Task: estimate the ωB97X-D3(BJ) result for gaseous SnMeI3⁺ (doublet, cation of: triiodo(methyl)tin).
Answer: distance between the tin and carbon atoms 2.103 Å, smallest tin–iodine internuclear separation (central atom to ligand) 2.570 Å, maximum centre-to-ligand Sn–I distance 2.693 Å, θ_min(C–Sn–I) 114 °, maximum bond angle θ(C-Sn-I) 123 ° and minimum bond angle θ(I–Sn–I) 73 °

Task: estimate the rev-vdW-DF2 with HSE06 band edges result for hafnium-site boron in t-HfO2 (with the pure elements as reservoirs) (remark: not checked against measurements).
Answer: formation energy for E_F in the middle of the band gap 5.35 eV and thermodynamically stable charge state at E_F = E_VBM + E_g/2 -1 e

Q: What does r2SCAN give for a primary N recoil in AlN in P6_3mc, hexagonal (wurtzite structure, bonded to 4 Al, 192-atom cell at 0 K, kicked along [0.11 0.08 -0.19 -1], 10° from pointing at a bonded neighbour, on a line that passes 0.3 Å from the Al atom 1.9 Å ahead, one trajectory after a recoil of 51.4 eV) (remark: not checked against measurements)?
A: The E_stored (relaxed defect configuration) is 9.56 eV.

Task: estimate the r2SCAN-D4/SMD//B3LYP-D4 result for the aqueous cleavage of the Si-N bond of Si(NHSiH3)2(NH2)-NHSiH3 (a cluster model of silicon nitride) by OH⁻ (3 further explicit waters, etchant at 1 mol/L, associative path) (remark: this method missed its lab check; the change with temperature is unreliable; ωB97M-V's Si-N barriers are far below those from measured etch rates).
Answer: log10 of the reaction rate per bond in 1/s from the Eyring equation at 80 °C with 1 M etchant 3.7

Q: What does transition-state theory on r2SCAN+rVV10 give for the reaction C5H7O2* + H2O → Hacac + OH* at a full inhibitor layer of acetylacetone (enol) (bound by Hacac → C5H7O2* + ½ H2; 2.5 per nm²) on clean (0001) surface of ruthenium (1.57 nm² cell, gas at 10 Pa) (remark: this method missed its lab check on layers' densities and losses; a higher saddle may lie on the way)?
A: The E_a(from adsorbed state, 250 °C) in the Arrhenius rate law is 0.72 eV, the log10 of the pre-exponential factor for the reaction from the adsorbed state in s⁻¹ at 250 °C is 12.9, the log10 of the rate constant from the adsorbed state in s⁻¹ at 250 °C is 6.0, the log10 of the rate constant of the reverse reaction in s⁻¹ at 250 °C is 8.7 and the log10 of the reaction probability per impingement at T = 250 °C is -8.1.

Task: estimate the HSE06 result for a boron interstitial defect in α-quartz SiO2 (charge +2, spin 1/2, about C1 symmetry, nucleus: Si with 4 O at 1.56 to 1.71 Å and 1 B at 2.33 Å, 2.33 Å from the atom with the most spin) (remark: this charge is never the stable one; the isotropic part lacks core polarization).
Answer: ²⁹Si HFC A_xx (principal value of smallest magnitude) -9.17 MHz, middle principal silicon-29 HFC value by magnitude -9.57 MHz and ²⁹Si principal hyperfine coupling constant of largest magnitude -11.0 MHz

Q: What does r2SCAN give for yttrium-site tin in cubic Y2O3 (charge +1, on the Y site with 6 O at 2.28 Å)?
A: The mean Bader charge per atom for 6 O atoms lying 2.1 Å from the defect center is -1.42 e, the mean Bader charge per atom for 6 Y atoms lying 3.5 Å from the defect center is 2.20 e and the mean Bader charge per atom for 3 Y atoms lying 4.0 Å from the defect center is 2.20 e.

Task: estimate the RPBE on rescaled rev-vdW-DF2 geometries result for inward diffusion of H at the ferromagnetic Co(0001) surface (2.1 H atoms/nm², from its most stable site on the surface to that up to 2.15 Å deep).
Answer: overall classical barrier height (ZPE excluded) 0.92 eV

Task: estimate the ωB97X-D3(BJ) result for the transition state of the gas-phase reaction Hf(N(CH3)2)3Cp + cyclo[NHSiH2NHSiH2] → Hf(cyclo[NSiH2NHSiH2])(N(CH3)2)2Cp + HN(CH3)2 (singlet path; second reactant: a molecular model of a silazane ring of two Si; surface modeled: silicon nitride).
Answer: bond-forming H···N distance 1.41 Å and Mayer bond order between the bond-forming H and N atoms 0.30

Q: What does HISS give for N on O's site in amorphous In-Ga-Zn oxide (In:Ga:Zn = 2:2:1) (at an O site originally bonded to In at 2.05 Å, In at 2.07 Å, In at 2.14 Å) (remark: a learned potential made the glass; not checked against measurements, and a related check on crystals missed; a single hole may be bound too weakly; one site in one model)?
A: The effective U of the defect is -0.04 eV.

Task: estimate the optB88-vdW//rev-vdW-DF2 result for cyclo[CH(CH2CH3)CH2CH2CH2CH2]* → cyclo[C(CH2CH3)CH2CH2CH2CH2]* + H* on Rh(211) (remark: the same calculation in rev-vdW-DF2 missed its lab check).
Answer: E_TS − E_IS, with the adsorbed reactant as initial state 0.66 eV and saddle-point energy with respect to the gaseous reactant -0.45 eV

Task: estimate the ωB97X-D3(BJ) result for gaseous Sn(GeH3)Cl3 (name: trichloro(germyl)tin).
Answer: zero-point energy E_ZP 0.751 eV, lowest harmonic frequency 51 cm⁻¹ and max. harmonic vib. freq. 2227 cm⁻¹

Task: estimate the r2SCAN result for nitrogen-site nickel in WN in Pm-3m, cubic (rich limits set by the pure elements or spontaneous vacancies, ignoring other compounds) (remark: not checked against measurements).
Answer: solution energy of Ni under W-rich conditions, relative to bulk Ni 2.00 eV and solution energy of Ni under N-rich conditions, relative to bulk Ni 2.96 eV

Q: What does PBE0-D3(BJ)//ωB97X-D3(BJ) give for the gas-phase ion-pair formation e⁻ + CuCp(C2H4) → Cu(C2H4)⁺ + Cp⁻ + e⁻ (remark: not checked against measurements)?
A: The minimum energy thermochemically required for the reaction at 0 K is 7.94 eV.

Task: estimate the LAK with a full core hole on r2SCAN geometries result for an O atom (neighbours In at 2.16 Å (which has 5 O), In at 2.16 Å (5 O), In at 2.23 Å (5 O), In at 2.28 Å (5 O); 2.29 Å from the defect) at an O vacancy (charge +2; the missing O was bonded to 4 In; nearest metals In at 2.2 Å, In at 2.4 Å, In at 2.4 Å, In at 2.7 Å and In at 4.0 Å) in amorphous In2O3 (1 eV broadening, energy scale calibrated to ZnO's measured peak) (remark: not checked against measurements; a learned potential made the glass).
Answer: O K-edge XANES peak height (absolute cross section, peak 1 of 2) 1.18 Mb and O K-edge absorption cross section at the 2nd of 2 peaks 0.67 Mb

Q: What does scalar-relativistic ωB97M-V give for an isolated pair of neutral Y and Xe atoms (lowest electronic state found, relative to the separate atoms) (remark: not checked against measurements)?
A: The interaction potential at an internuclear distance of 0.8 Å is 630.3 eV, the interaction potential at an internuclear distance of 0.9 Å is 406.1 eV, the interaction potential at an internuclear distance of 1 Å is 274.4 eV, the interaction potential at an internuclear distance of 1.1 Å is 190.8 eV, the interaction potential at an internuclear distance of 1.2 Å is 134.7 eV and the interaction potential at an internuclear distance of 1.3 Å is 96.13 eV.

Task: estimate the CCSD(T)//ωB97X-D3(BJ) result for the dissociation of LuF3 into LuF2 and F in the gas phase (remark: not checked against measurements).
Answer: ΔE_diss(0 K) 6.48 eV

Q: What does r2SCAN give for an O atom (bonded to 3 In and 1 Ga; 2.95 Å from the defect) at an O vacancy holding two H (charge +2; as one H on metal and a hydroxyl; the missing O was bonded to 4 In; nearest metals In at 2.0 Å, In at 2.3 Å, In at 2.4 Å, In at 2.7 Å and In at 3.6 Å) in a-InGaZnO (In:Ga:Zn = 2:1:1) (remark: not checked against measurements; a learned potential made the glass; without the cell's charged background, about 0.2 eV higher per unit of positive charge; with the core hole its sign may differ)?
A: The initial-state chemical shift of the O 1s binding energy from its mean in the defect-free film is 0.41 eV and the initial-state ΔBE(O 1s) vs. the same atom without the defect is 0.18 eV.

Q: What does r2SCAN+rVV10//rev-vdW-DF2 give for the reaction CH3OH* → CH2OH* + H* on Mo(110) precovered with 6.2 Br per nm² (1.12 nm² cell) (remark: not checked against measurements)?
A: The Δ_rE for separately adsorbed species is -0.07 eV.

Task: estimate the r2SCAN + Kubo-Greenwood on PBEsol geometries result for randomly placed Ir atoms on Al sites in IrAl in Pm-3m (2.8 per 100 lattice sites, or 6% of the Al sites, atoms at rest, averaged over directions) (remark: not checked against measurements; spin-orbit coupling, which is left out, would probably raise it; a cell changed shape, which a film might not allow).
Answer: ρ_res 128 μΩ-cm and concentration-normalised residual resistivity of the defects 45 μΩ cm per % of sites

Q: What does r2SCAN ΔSCF give for a defect pair of a hydrogen interstitial defect and a substitutional tin atom in diamond cubic Si (charge -1, atom: Si with 1 H at 1.62 Å, 3 Si at 2.34 Å and 1 Sn at 2.70 Å, 1.6 Å from the defect) (remark: such values missed their lab check; one k-point can split like atoms by about 0.3 eV; the frozen core may make Si's shifts 10 to 20% too large; it gave Si-H's shift the wrong sign)?
A: The Si 2p core-level binding energy shift from the defect-free crystal is -0.51 eV.

Task: estimate the PBEsol (partly with r2SCAN force constants) + T-matrix and Boltzmann transport result for oxygen-site carbon in B1 MgO (charge +4, C relaxed off the site, like an interstitial beside a vacancy, no free-carrier scattering, 1e20 defects/cm³) (remark: the same calculation in r2SCAN missed its lab check on dopants that give free carriers).
Answer: avg. phonon-defect scattering rate (ΔM only, f = 2 THz) 0.0024 ns⁻¹, avg. phonon-defect scattering rate (ΔM only, f = 3 THz) 0.011 ns⁻¹, avg. phonon-defect scattering rate (ΔM only, f = 4 THz) 0.034 ns⁻¹, avg. phonon-defect scattering rate (ΔM only, f = 6 THz) 0.14 ns⁻¹, avg. phonon-defect scattering rate (ΔM only, f = 8 THz) 0.20 ns⁻¹ and avg. phonon-defect scattering rate (ΔM only, f = 12 THz) 9.5 ns⁻¹

Q: What does LAK on r2SCAN geometries give for a Zn atom (bonded to 4 O; 2.99 Å from the defect) at interstitial H (charge +1; as a hydroxyl; nearest metals In at 2.6 Å, In at 2.6 Å, Zn at 2.8 Å, In at 2.8 Å and Zn at 3.0 Å) in amorphous InGaZnO4 of low density (4.75 g/cm³) (remark: such values missed their lab check; a learned potential made the glass)?
A: The C_Q (e²qQ/h) of ⁶⁷Zn is 24.7 MHz.

Q: What does scalar-relativistic CCSD(T) give for an isolated neutral Ne–As atom pair (lowest electronic state found, relative to the separate atoms) (remark: not checked against measurements)?
A: The interaction potential at an internuclear distance of 0.45 Å is 909.0 eV, the interaction potential at an internuclear distance of 0.5 Å is 670.5 eV, the interaction potential at an internuclear distance of 0.6 Å is 392.5 eV, the interaction potential at an internuclear distance of 0.7 Å is 238.9 eV, the interaction potential at an internuclear distance of 0.8 Å is 142.5 eV and the interaction potential at an internuclear distance of 0.9 Å is 84.98 eV.

Task: estimate the ωB97M-V without VV10//ωB97X-D3(BJ) result for gaseous V(OiPr)3 (name: triisopropoxovanadium).
Answer: electric dipole moment 2.16 D

Q: What does r2SCAN give for an O atom (neighbours In at 2.05 Å (which has 4 O), Zn at 2.10 Å (4 O), Zn at 2.11 Å (4 O), In at 2.19 Å (5 O); 2.87 Å from the defect) at an O vacancy (charge +1; the missing O was bonded to 4 In; nearest metals In at 2.1 Å, In at 2.3 Å, In at 2.4 Å, In at 2.4 Å and Zn at 3.3 Å) in amorphous In-Zn oxide (In:Zn = 1:1) (remark: not checked against measurements; a learned potential made the glass; it may ionize in a larger cell; this form is never the stable one in HSE06)?
A: The ¹⁷O Fermi contact term is -35.0 MHz, the ¹⁷O HFC tensor principal value of least magnitude is -29.0 MHz, the intermediate-magnitude principal value of the ¹⁷O hyperfine tensor is -29.3 MHz and the ¹⁷O hyperfine principal value (largest in magnitude) is -46.7 MHz.

Q: What does HSE06-D3(BJ)//r2SCAN+rVV10 give for the reaction N-H* + Hf(MeCp)2Me2 → N-Hf(MeCp)2Me* + CH4 (Hf(MeCp)2Me2 = dimethylbis(methylcyclopentadienyl)hafnium) at a full inhibitor layer of acetylacetone (enol) (bound by Hacac + NH2* → C5H7O2* + NH3; 3.4 per nm²), less one molecule per cell, on a-Si3N4 with 4.3 NH2/nm² and 4.3 NH/nm² (1.16 nm² cell) (remark: not checked against measurements; its edge-sharing tetrahedra may be unusually reactive; one patch of a glass that a learned potential made; the slab has a lower form)?
A: The E_TS − E(separated reactants) is 1.77 eV, the transition-state energy relative to the adsorbed state is 2.71 eV, the increase in TS energy caused by the inhibitor, relative to the uninhibited surface, each at its best site is 1.80 eV and the energy of the separated products relative to the separated reactants is -0.19 eV.

Task: estimate the LAK on r2SCAN geometries result for an In atom (bonded to 5 O; 3.01 Å from the defect) at an O vacancy holding two H (charge 0; as two H on metals; the missing O was bonded to 1 Ga and 3 Zn; nearest metals Zn at 1.7 Å, Zn at 1.9 Å, Zn at 1.9 Å, Ga at 2.4 Å and In at 3.5 Å) in a-InGaZnO (In:Ga:Zn = 1:2:1) (remark: such values missed their lab check, which had only other elements; a learned potential made the glass; includes a lasting rearrangement of the glass).
Answer: ¹¹⁵In quadrupolar coupling constant C_Q -288 MHz

Task: estimate the r2SCAN+rVV10 result for the reaction (O)2AlCl* + H2O → (O)2Al(OH)* + HCl (co-reactant's ligand exchange; following O-H* + AlCl3 → O-AlCl2* + HCl and then O-H* + O-AlCl2* → (O)2AlCl* + HCl; the grafted Al is bonded to two O and one OH of the surface) on (0001)-oriented α-Al2O3 with a hydroxylated surface, 15.3 bridge-bonded OH per nm² (1.37 nm² cell) (remark: the saddle may be that of another motion).
Answer: zero-point energy correction to the activation energy from the adsorbed state -0.11 eV and ZPE(TS) − ZPE(separated reactants) -0.02 eV

Q: What does HSE06 (partly with r2SCAN force constants) + T-matrix and Boltzmann transport give for C on O's site in rutile GeO2 in P42/mnm (neutral, 1e20 defects/cm³) (remark: the same calculation in r2SCAN missed its lab check; the change in the bonds probably reaches beyond the atoms calculated)?
A: The avg. phonon-defect scattering rate (ΔM only, f = 1.5 THz) is 0.00044 ns⁻¹, the avg. phonon-defect scattering rate (ΔM only, f = 2 THz) is 0.0013 ns⁻¹, the avg. phonon-defect scattering rate (ΔM only, f = 3 THz) is 0.0061 ns⁻¹, the avg. phonon-defect scattering rate (ΔM only, f = 4 THz) is 0.017 ns⁻¹, the avg. phonon-defect scattering rate (ΔM only, f = 6 THz) is 0.097 ns⁻¹ and the avg. phonon-defect scattering rate (ΔM only, f = 8 THz) is 0.72 ns⁻¹.

Q: What does r2SCAN give for C in Fd-3m, cubic (under a constant hydrostatic pressure of 4 GPa, in tension along [100], other stresses relaxed, stress and strain counted from the hydrostatic state)?
A: The lateral strain ε_lat parallel to [010] at 1% axial extension is -0.1 %, the lateral strain ε_lat parallel to [010] at 2.5% axial extension is -0.2 %, the lateral strain ε_lat parallel to [010] at 5% axial extension is -0.4 %, the lateral strain ε_lat parallel to [010] at 7.5% axial extension is -0.5 %, the lateral strain ε_lat parallel to [010] at 10% axial extension is -0.6 % and the lateral strain ε_lat parallel to [010] at 12.5% axial extension is -0.5 %.

Q: What does HSE06 give for silicon-site mercury in zinc-blende SiGe (an ordered alloy, net spin 2 μB at charge 0 and 1 μB at charge -1) (remark: the spin is unsure; such values missed their lab check)?
A: The luminescence band width at 0 K for capture of a hole by the defect with charge -1 is 0.05 eV.